Calculated properties

BrCl₉I₂Li₁₂ (#12); PBE; mean electron effective mass 0.46 electron masses
beta-AuSe, chlorine-on-selenium substitution, 1 out of 18; PBE+D3(BJ); substitution energy 0.26 eV